Simulation summary

Cu1 Ni1 Pd1 in I4mm, (110) surface plane, 7.5 Å thick film; PBEsol; density of states within about 0.2 eV of the Fermi level 1.488 states/eV per atom; spin polarisation near the Fermi level -67.41 %; largest spin moment on one atom 0.694 μB
Hf1 La1 N3 Nb1 in P2$_{1}$/m, (100) surface plane, 16.7 Å thick film; r2SCAN+SOC; density of states within about 0.2 eV of the Fermi level 0.366 states/eV per atom
TiNbC in R3m; optPBE-vdW; density of states within about 0.2 eV of the Fermi level 0.767 states/eV per atom; mean Fermi velocity 3.179 10⁵ m/s
Al1 Nb5 in Cmmm, (010) surface plane, 20.4 Å thick film; HSEsol; density of states within about 0.2 eV of the Fermi level 0.767 states/eV per atom
Ag7 Al3 in Pmm2, (110) surface plane, 4.7 Å thick film; LDA (remark: doubtful); density of states within about 0.2 eV of the Fermi level 0.307 states/eV per atom
Co1 Fe2 Ni3 in Cmmm, (100) surface plane, 6.9 Å thick film; r2SCAN+rVV10; density of states within about 0.2 eV of the Fermi level 0.728 states/eV per atom; largest spin moment on one atom 3.256 μB
As1 In2 Sb1 in P4/nmm; r2SCAN+D3(BJ) (remark: doubtful); density of states within about 0.2 eV of the Fermi level 0.313 states/eV per atom
Nb2 Ta6 Ti1 in P-3m1, (11-20) surface plane, 4.6 Å thick film; PBEsol; density of states within about 0.2 eV of the Fermi level 1.527 states/eV per atom